Task: estimate the r2SCAN on r2SCAN+rVV10 geometries result for a surface Mo atom (bonded to H and 10 Mo, and to Si of the adsorbate; level with the adsorbate-free surface's top heavy atom; one of 2 alike) beside the adsorbed product of the step SiH3(NiPr2) → SiH3* + NiPr2* on bare Mo(110) (coverage 0.89 per nm²) (remark: the product may have lower forms).
Answer: ground-state partial charge on Mo from Bader analysis 0.11 e and net Bader charge of the core-ionized molybdenum atom, core-hole charge included -0.37 e